Simulation summary

Compound	Method	Result	measured
I4/mmm RbAgO(101) on P-31m SrSb2O6(10-11)	r2SCAN+rVV10 with HSE06 band edges	valence band discontinuity ΔEv (positive if higher in RbAgO) 2.96 eV; conduction band discontinuity ΔEc (positive if higher in RbAgO) 0.989 eV	-
F-43m YNiBi(100) on P42/mnm MgTa2O6(100)	r2SCAN+rVV10 with HSE06 band edges	valence band discontinuity ΔEv (positive if higher in YNiBi) 4.42 eV; conduction band discontinuity ΔEc (positive if higher in YNiBi) 0.194 eV	-
CsH(100) (Fm-3m)/SrTiO3(100) (Pm-3m) junction	r2SCAN+rVV10 with HSE06 band edges	valence band discontinuity ΔEv (positive if higher in CsH) 2.31 eV; conduction band discontinuity ΔEc (positive if higher in CsH) 2.20 eV	-
ZrO2(100) (P4_2/nmc)/CaZn2P2(0001) (P-3m1) junction	r2SCAN+rVV10 with HSE06 band edges	valence band discontinuity ΔEv (positive if higher in ZrO2) -3.45 eV; conduction band discontinuity ΔEc (positive if higher in ZrO2) 0.746 eV	-
P63/mmc InSe(0001) on R-3m Ba2NF(01-12), fit 2	r2SCAN+rVV10 with HSE06 band edges	valence band discontinuity ΔEv (positive if higher in InSe) -0.974 eV; conduction band discontinuity ΔEc (positive if higher in InSe) -1.69 eV	-
Pnma PbBr2(100) on P42/mnm SnO2(100)	r2SCAN+rVV10 with HSE06 band edges	valence band discontinuity ΔEv (positive if higher in PbBr2) 1.36 eV; conduction band discontinuity ΔEc (positive if higher in PbBr2) 2.02 eV	-
P-3m1 CaMg2Sb2(0001) on R-3c GaF3(01-12), fit 2	r2SCAN+rVV10 with HSE06 band edges	valence band discontinuity ΔEv (positive if higher in CaMg2Sb2) 7.01 eV; conduction band discontinuity ΔEc (positive if higher in CaMg2Sb2) 0.427 eV	-
CsS(101) (Immm)/CdSe(110) (F-43m) junction	r2SCAN+rVV10 with HSE06 band edges	valence band discontinuity ΔEv (positive if higher in CsS) 0.0646 eV; conduction band discontinuity ΔEc (positive if higher in CsS) 1.38 eV	-
MgI2(0001) (P-3m1)/KO(111) (Cmce) junction	r2SCAN+rVV10 with HSE06 band edges	valence band discontinuity ΔEv (positive if higher in MgI2) -2.99 eV; conduction band discontinuity ΔEc (positive if higher in MgI2) -3.08 eV	-
InAs(110) (F-43m)/CuGaTe2(110) (I-42d) junction	r2SCAN+rVV10 with HSE06 band edges	valence band discontinuity ΔEv (positive if higher in InAs) -0.177 eV; conduction band discontinuity ΔEc (positive if higher in InAs) -1.09 eV	-
AlInP2(100) (P-4m2) [zincblende (110)]/GaAs(110) (F-43m) junction	r2SCAN+rVV10 with HSE06 band edges	valence band discontinuity ΔEv (positive if higher in AlInP2) -0.710 eV; conduction band discontinuity ΔEc (positive if higher in AlInP2) 0.171 eV	the interface of GaAs with In0.5Al0.5P: valence band offset = 0.62 eV (GaAs's edge is the higher), conduction band offset = 0.31 eV (In0.5Al0.5P's edge is the higher)
SiO2(110) (I-42d)/BN(0001) (P6_3/mmc) junction, fit 2	r2SCAN+rVV10 with HSE06 band edges	valence band discontinuity ΔEv (positive if higher in SiO2) -2.95 eV; conduction band discontinuity ΔEc (positive if higher in SiO2) -0.641 eV	-